DFT results

formula, symmetry, case, method, result
ZnMnSe2, P-4m2, start: HSE06, G0W0@HSE06, G0W0 quasiparticle band gap with an HSE06 starting point 3.42 eV; minimum spin-conserving direct band gap (HSE06+G0W0) 3.42 eV; spin splitting of the conduction band edge (HSE06+G0W0) 0.00 eV; splitting between majority- and minority-spin valence band edges in HSE06-based G0W0 0.00 eV
rhombohedral Cd₂MnTiO₆, R3, -, DFT (PBE), calculated E_gap 1.82 eV
orthorhombic V₂PoO₇, F222, -, r2SCAN meta-GGA, V/N 20.7 A^3/atom
KTi4C2O3, P63/mmc, -, r2SCAN meta-GGA, formation energy from the elements -2.04 eV per atom
tetragonal CaBiO₂I, I4mm, temperature: 1200, PET-MAD, mean α_L (300–1200 K) from uMLIP molecular dynamics 23.7 ppm/K; max-to-min spread Δα of the unit-cell axial expansivities between 300 and 1200 K in MD simulations using a universal potential 15.1 ppm/K
orthorhombic BaGa₂O₄, Ama2, -, r2SCAN+U, calculated minimum vertical gap between the valence and conduction bands 3.72 eV
monoclinic Zn₂Sc₂(CN₂)₅, C2/m, -, DFT (PBE), formation energy from the elements -0.37 eV per atom
tetragonal Th₂SnN₂Br, I4/mmm, -, r2SCAN meta-GGA, mass per unit volume 8.43 g cm⁻³; E_hull (compound itself excluded from the hull) 22 meV atom⁻¹; cohesion energy 6.12 eV per atom; DOS at the Fermi level 0.12 per eV per atom
orthorhombic Ba₂OClF, Cmme, -, r2SCAN+rVV10, shear modulus 10 GPa; Young's modulus 26 GPa
rhombohedral KNi₂Se₃, R3̄m, -, DFT (PBE), V/N 23.9 A^3/atom
tetragonal KNi₂P₂, I4/mmm, compare: structure, DFT-LDA, DFT-LDA atomic volume 17.03 A^3/atom; formation energy in the local density approximation -0.562 eV per atom
orthorhombic CeRhSi₂, Cmcm, -, r2SCAN meta-GGA, maximum atomic magnetic moment μ_max 0.76 Bohr magnetons; abs((N_↑ − N_↓)/(N_↑ + N_↓)) at E_F 54 %